{"compound": "amorphous SiO₂ sandwiched between Ru(0001) electrodes with 1.1 additional O atoms/nm²", "system": "added Si atom (bonded to 9 Ru at 2.48 to 2.82 Å; in the electrode's outer plane) at Si on Ru's site (in the electrode's outer plane) in a stack", "method": "LAK ΔSCF on r²SCAN geometries", "remark": "atoms' shifts narrowly missed their lab check; one small model of the interface; the oxide's binding energies are probably too high", "Si 2p core-electron binding energy (CEBE) from the Fermi level, with one-line calibration to experiment [eV]": 99.62}